At the HSE level, a (101) slab of tetragonal YMn2Ga4 (I4/mmm) (12.1-Å-thick slab) (remark: doubtful: it includes the strain energy of another functional's geometry) shows an E_surf of 0.72 J m⁻².
At the HSE level, a (110) slab of monoclinic Ta3NbC (C2/m) (6.3-Å-thick slab) (remark: doubtful: it includes the strain energy of another functional's geometry) shows an E_surf of 3.37 J m⁻².
At the r²SCAN level, a (110) slab of tetragonal ZrTiPdIn (P4mm) (8.5-Å-thick slab) shows an E_surf of 1.43 J m⁻².
At the SevenNet-l3i5 (machine-learned potential) level, a (110) slab of cubic AuZnGe (F-43m) (10.7-Å-thick slab) shows an E_surf of 0.53 J m⁻².
According to r²SCAN, the (001) surface of Zr2BN (Cmcm) (12.7 Å film) has an E_surf of 2.58 J m⁻².
According to LDA, a (100) slab of monoclinic BaAs3 (P2_1/c) (12.9-Å-thick slab) (remark: doubtful: it includes the strain energy of another functional's geometry) has an E_surf of 0.48 J m⁻².
According to SCAN, a (010) slab of monoclinic MgSiPAs (Cc) (12.4-Å-thick slab) (remark: doubtful: it includes the strain energy of another functional's geometry) has an E_surf of 0.86 J m⁻².
According to CHGNet 0.3.0 (machine-learned potential), the (010) surface of Nb3Pd (Cmmm) (8.7 Å film) has an E_surf of 1.54 J m⁻².
According to PET-MAD-S 1.6 (machine-learned potential), a (11-20) slab of rhombohedral LaYBiTe (R3m) (6.7-Å-thick slab) has an E_surf of 0.94 J m⁻².
At the HSE level, a (010) slab of monoclinic In2Ga2N3As (Cm) (5.1-Å-thick slab) (remark: doubtful: it includes the strain energy of another functional's geometry) shows an E_surf of 0.76 J m⁻².
According to HSE, the (110) surface of Hf2Nb2CN3 (P2/m) (10.7 Å film) (remark: doubtful: it includes the strain energy of another functional's geometry) has an E_surf of 2.10 J m⁻².
At the WC level, a (11-20) slab of hexagonal SrHOBr (P6_3mc) (4.1-Å-thick slab) shows an E_surf of 0.49 J m⁻².
At the GGA-PBEsol level, a (110) slab of tetragonal Sc2NiAl (P4/mmm) (6.8-Å-thick slab) shows an E_surf of 1.54 J m⁻².
At the SevenNet-0 (machine-learned potential) level, a (010) slab of orthorhombic Ta3Nb2C5 (Immm) (4.4-Å-thick slab) shows an E_surf of 1.28 J m⁻².
At the MACE-MPA-0 (machine-learned potential) level, a (010) slab of monoclinic Sc4CN (C2/m) (8.1-Å-thick slab) shows an E_surf of 1.65 J m⁻².
At the r²SCAN level, a (001) slab of orthorhombic CoTeO3 (Pnma) (10.5-Å-thick slab) (remark: not the ground state) shows an E_surf of 0.57 J m⁻².
According to vdW-DF-cx, a (100) slab of orthorhombic Ta3Mo (Pmma) (6.9-Å-thick slab) (remark: doubtful: it includes the strain energy of another functional's geometry) has an E_surf of 3.12 J m⁻².
At the MACE-MPA-0 (machine-learned potential) level, a (100) slab of orthorhombic TaNbWSi6 (Fmm2) (9.2-Å-thick slab) shows an E_surf of 1.78 J m⁻².
At the GGA-PBEsol level, a (10-10) slab of hexagonal MoCo2 (P6_3/mmc) (8.0-Å-thick slab) (remark: doubtful) shows an E_surf of 3.14 J m⁻².
According to r²SCAN, a (100) slab of CrB-type WB (6.3-Å-thick slab) has an E_surf of 3.83 J m⁻².
At the r²SCAN level, a (100) slab of tetragonal Zr2Zn3 (P4/mbm) (9.7-Å-thick slab) shows an E_surf of 1.87 J m⁻².
According to GGA-PBEsol, a (11-20) slab of rhombohedral Ba2AuSi (R3m) (6.7-Å-thick slab) has an E_surf of 0.56 J m⁻².
According to r²SCAN, a (110) slab of tetragonal NbCo2Al3 (P4/mmm) (8.0-Å-thick slab) has an E_surf of 2.27 J m⁻².
At the r²SCAN level, the (110) surface of Rb3CoH6 (Fm-3m) (11.9 Å film) shows an E_surf of 0.40 J m⁻².
According to PET-OMAD-S (machine-learned potential), the (101) surface of Ba3Mg2 (P4/mmm) (8.4 Å film) has an E_surf of 0.37 J m⁻².
According to r²SCAN, a (100) slab of tetragonal MgZn2SSe2 (I-4m2) (6.0-Å-thick slab) has an E_surf of 0.52 J m⁻².
According to WC, the (100) surface of CsAlSe2 (C2/c) (10.6 Å film) (remark: doubtful: it includes the strain energy of another functional's geometry) has an E_surf of 0.17 J m⁻².
According to r²SCAN, a (110) slab of tetragonal SrCa2Au (P4mm) (10.6-Å-thick slab) has an E_surf of 0.52 J m⁻².
According to HSE, the (110) surface of CoNi4Cu5 (C2/m) (10.1 Å film) (remark: doubtful: it includes the strain energy of another functional's geometry) has an E_surf of 1.32 J m⁻².
At the optB86b-vdW level, the (010) surface of TaW2Mo (Imm2) (6.7 Å film) (remark: doubtful: it includes the strain energy of another functional's geometry) shows an E_surf of 3.49 J m⁻².
At the LDA level, a (110) slab of monoclinic AuAlS2 (P2/c) (15.7-Å-thick slab) (remark: doubtful: it includes the strain energy of another functional's geometry) shows an E_surf of 0.92 J m⁻².
According to EAM (force field), the (10-11) surface of hcp Ag (P63/mmc) (6.6 Å film) has an E_surf of 0.67 J m⁻². In experiments on Ag (Fm-3m), the mean surface energy is 1.14 J/m² (crystal-vapor).